compound & space group & theory & result \\
\hline
Mn$_{4}$Ni$_{5}$ & I4/m & PBEsol & theoretical density 9.067 g/cm^3; mean NN distance 2.359 angstrom; cell length a 8.618 angstrom; length of lattice vector c 2.531 angstrom; mean Mn-site bond distance (CN = 13) 2.489 angstrom \\
CuIn$_{4}$ScO$_{8}$ & F-43m & r2SCAN & theoretical density 6.254 g/cm^3; mean NN distance 2.098 angstrom; cell length a 9.041 angstrom; mean Sc-site bond distance (CN = 4) 2.056 angstrom \\
Ru$_{2}$Cu$_{3}$PtAl$_{6}$ & P4/mmm & r2SCAN & theoretical density 7.786 g/cm^3; mean NN distance 2.573 angstrom; cell length a 3.040 angstrom; length of lattice vector c 17.30 angstrom; mean Cu-site bond distance (CN = 8) 2.598 angstrom \\
Fe3Cu2Co2 & C2/m & PBEsol & theoretical density 8.899 g/cm^3; mean NN distance 2.439 angstrom; cell length a 11.09 angstrom; cell parameter along the b axis 2.488 angstrom; length of lattice vector c 6.023 angstrom; β angle of the conventional unit cell 112.1 degrees \\